Calculated properties

With LDA, we obtain for In3Al2P3As2 (R3m) (at 6 GPa) a volume per atom of 22.2 Å³/atom.
With TM, we obtain for Zr2Pt2GaSb (I-42d, No. 122) a theoretical VBM–CBM gap of 1.00 eV.
With HSEsol+SOC, we obtain for ScRhTe (F-43m) a theoretical VBM–CBM gap of 0.85 eV.
With PBEsol, we obtain for Sn3Ge3Si2 (Pmm2) a Voigt–Reuss–Hill shear modulus of 33.33 GPa, a Young's modulus (Voigt–Reuss–Hill average) of 84.03 GPa, a ν (Hill average) of 0.261, a hardness (Vickers, empirical estimate) of 5.032 GPa, a polycrystalline longitudinal sound velocity of 4.548 km/s and a S-wave velocity of the polycrystalline material of 2.588 km/s.